Computed values

* KSrHfTaN₄ (P4/nmm, No. 129): DFT-r2SCAN volume 16.8 Å³ per atom
* Li2Mg2Hg3Al2S9 (P1): r2SCAN+rVV10 volume 22.0 Å³ per atom
* Ca₃La₂Ni₆ (R3̄m, No. 166): r2SCAN+rVV10 volume 23.3 Å³ per atom
* TlAg₁₃In₇Ga₇O₂₈ (P3, No. 143): HSEsol volume 13.1 Å³ per atom
* FeTi3TaO10 (P42nm): r2SCAN+U volume 10.7 Å³ per atom
* HfNb₂C₂ (R3̄m, No. 166): DFT (LDA) volume 12.9 Å³ per atom
* Ba₁₅Sc₁₆Ir₄O₄₅ (C2/m, No. 12): HSEsol volume 13.7 Å³ per atom
* ZnCo2F6 (P42/mnm): DFT-HSE06 volume 11.8 Å³ per atom
* Sm₄Re₃Al₅ (P2₁/m, No. 11), nonmagnetic calculation: DFT-r2SCAN volume 20.0 Å³ per atom
* tetragonal CsN₃ (I4/mcm, No. 140): DFT-r2SCAN volume 21.8 Å³ per atom
* Ti₁₈N₁₁ (P3, No. 143), nonmagnetic calculation: DFT-r2SCAN volume 11.5 Å³ per atom
* ZnTeO₄ (P2₁/c, No. 14): DFT-HSE06 volume 11.3 Å³ per atom